{"formula": "LiCa₄P₃N₆", "sg": "Im-3m, #229", "case": "with the lattice vectors of LiCa₄B₃N₆", "xc": "DFT-r2SCAN", "remark": "without LO-TO splitting", "highest optical phonon frequency at Γ [cm-1]": 1265}